Crystal	Symmetry	Case	Theory	Remark	Result
La4FeCuCo2Ge8	Cm	-	PBEsol	-	formation energy per atom -0.7 eV per atom
Mg4LaIr2	P42/mnm	(100) surface, 4.2 Å film	HSE06	-	work function Φ 3.5 eV
SrPtGe	P213	(001) surface, 9.9 Å film	MS1	-	average DOS within approximately ±0.2 eV of the Fermi level 0.485 states/eV per atom
In3AlN3P	P3m1	(11-20) surface, 8.9 Å film	HSE12	doubtful: this k-mesh is coarse for a metal	electron affinity 4.1 eV
Mo₂IrCo(110)	No. 123	slab thickness = 7.6 Å	HISS	-	average DOS within approximately ±0.2 eV of the Fermi level 0.577 states/eV per atom
FeNb₂O₆(010)	No. 12	slab thickness = 5.6 Å	PBEsol	-	ionization potential 3.7 eV
Sc₂In₄Te₅S₃	No. 6	-	r²SCAN+D3(BJ)	-	density 5.063 g/cm3; average nearest-neighbour interatomic distance 2.649 angstrom; a-axis length 7.152 angstrom; b 4.117 angstrom; unit-cell edge length c 14.54 angstrom; angle β between the conventional lattice vectors a and c 100.4 deg
BaMg₂AgZn(100)	No. 107	slab thickness = 9.1 Å	optB86b-vdW	-	work function Φ 3.3 eV